When Ag1 Si3 Sr1 (space group I4mm) (constrained to the SrAgGe₃ lattice) is calculated with HSE06, the calculated energy band gap is 0.00 eV. We ran PBEsol on LiAgLuBiTe4 (space group P2/m) and found that its B0 is 48 GPa. When Ir2 Si2 Sr1 (space group I4/mmm) is calculated with PET-OMAD-S (machine-learned potential), the atomic volume is 17.5 Å³ per atom. We ran rVV10 on Pt3 S2 Se3 Te1 (space group Cm) and found that its E_form is -0.37 eV per atom. We ran r²SCAN+D3(BJ) on Ag1 Br8 Cu1 Ga2 (space group C2) (under 6 GPa) and found that its static dielectric constant κ is 5.8. We ran HSE06 on cubic RbMgCl₃ and found that its lowest q = 0 optical phonon frequency ν_opt (minus sign if imaginary) is 67.65 1/cm. We ran HISS on W5Ag (space group Cmmm) and found that its B0 is 296 GPa. When As2 Ca1 Mg1 Na2 (space group P4̄m2) is calculated with N12, the atomic volume is 25.1 Å³ per atom. We ran vdW-DF3-opt2 on As3 Ga2 In4 N3 (space group P3m1) and found that its DOS near EF (about ±0.4 eV) is 0.146 states/eV per atom. When Mo3 Nb5 (space group P4/mmm) (under 6 GPa) is calculated with r²SCAN, the DOS near EF (about ±0.2 eV) is 0.711 states/eV per atom. We ran PBEsol on SrAgO2 (space group P4/mmm) and found that its DOS near EF (about ±0.2 eV) is 0.157 states/eV per atom, its mean carrier speed at the Fermi energy is 8.134 10⁵ m/s, its GH is 53.01 GPa, its E_Hill is 136.4 GPa, its C11 is 283.3 GPa and its C12 is 115.7 GPa. When bromellite (BeO) is calculated with WC (remark: doubtful: it includes the strain energy of another functional's geometry), the relative energy vs. the P42/mnm polymorph is -19.04 meV/atom. When Cd1 In1 N1 Sc2 (space group P4/mmm) is calculated with r²SCAN (remark: without LO-TO splitting), the highest optical phonon frequency at Γ is 385 1/cm. We ran PBEsol on Ag1 Ga1 Sc1 (space group P6̄m2) and found that its DOS near EF (about ±0.2 eV) is 0.718 states/eV per atom, its mean carrier speed at the Fermi energy is 4.431 10⁵ m/s, its GH is 51.23 GPa, its E_Hill is 130.6 GPa, its C11 is 196.5 GPa and its C12 is 74.17 GPa. When Cu2 Pb1 Se4 Zn1 (space group I4̄) (under 6 GPa) is calculated with HISS (remark: doubtful), the calculated energy band gap is 0.65 eV. When Ag2 B1 Pt6 (space group Fm3̄m) is calculated with optB86b-vdW, the E_form is -0.09 eV per atom.